First-principles data

the reaction CH2C(CH2)NH2* → CH2C(CH2)NH* + H* on Al-terminated NiAl(100) by optB88-vdW//rev-vdW-DF2 (remark: the same calculation in rev-vdW-DF2 missed its lab check) -> E_a from the adsorbed reactant 0.87 eV
reaction MoO2(acac)2* → MoO2(acac)* + acac* on Mo(321) precovered with 7.8 O per nm², 1.67 nm² cell, acac: acetylacetonate by RPBE//rev-vdW-DF2 (remark: DFT didn't follow the whole path) -> E_a from the adsorbed reactant 1.22 eV, transition-state energy relative to the gas-phase reactant 0.39 eV
reaction NiCp(NO)* → Ni(cyclo[CCHCHCHCH])(NO)* + H* on Ni/Si-terminated NiSi(111) precovered with 2.6 Si per nm², 1.16 nm² cell by optB88-vdW//rev-vdW-DF2 (remark: the same calculation in rev-vdW-DF2 missed its lab check on clean surfaces' barriers; an adsorbed state may be short-lived) -> E_a from the adsorbed reactant 1.34 eV
the reaction CH3CH2OH* → CH3CHOH* + H* on Ru(0001) precovered with 1.3 hfac per nm², 1.59 nm² cell, hfac: hexafluoroacetylacetonate by r²SCAN+rVV10//rev-vdW-DF2 (remark: the same calculation in rev-vdW-DF2 missed its lab check on clean surfaces' barriers) -> E_a from the adsorbed reactant 0.83 eV, reverse activation energy relative to the separately adsorbed products 0.85 eV
surface reaction cyclo[CH(SiH3)CHCHCHCH]* → (Cp)* + SiH3* on ZrSi2(021) (Si-terminated, lattice axes ordered c < a < b) by r²SCAN+rVV10//rev-vdW-DF2 (remark: the same calculation in rev-vdW-DF2 missed its lab check) -> E_a from the adsorbed reactant 1.03 eV, transition-state energy relative to the gas-phase reactant -0.51 eV
decomposition of adsorbed Al(Me-amd)(CH3)2 to surface-bound Al(Me-amd)(CH3) and CH3 fragments over Al/Ru-terminated RuAl(110), Me-amd: N,N'-dimethylacetamidinate by RPBE//rev-vdW-DF2 -> E_a from the adsorbed reactant 0.21 eV, transition-state energy relative to the gas-phase reactant 0.25 eV
reaction Cu(dmap)2* → Cu(CH3N(CH3)CH2C(CH3)O)(dmap)* + H* on Al/Cu-terminated θ-CuAl2(101), dmap: 1-dimethylamino-2-propoxide by rev-vdW-DF2 (remark: this method missed its lab check; a bond is so stretched that an adsorbate may be little more than its pieces; the barrier may be far too high, as the path may not begin at the reactant's lowest pose; it probably has a faster way to split) -> E_a from the adsorbed reactant 1.56 eV
reaction Ni(tmeda)Cl2* → Ni(CH3N(CH2)CH2CH2N(CH3)CH3)Cl2* + H* on Al-terminated Ni2Al3(10-11), tmeda: tetramethylethylenediamine by RPBE//rev-vdW-DF2 (remark: may be bound too weakly, as this method favours another spin; it probably has a faster way to split) -> E_a from the adsorbed reactant 1.49 eV, transition-state energy relative to the gas-phase reactant -1.60 eV